[r2SCAN+rVV10] La8As4PSe3 (R-3m): CIELAB lightness = 60, CIELAB red-green coordinate a* = -5, CIELAB yellow-blue coordinate b* = -1, C*ab = 5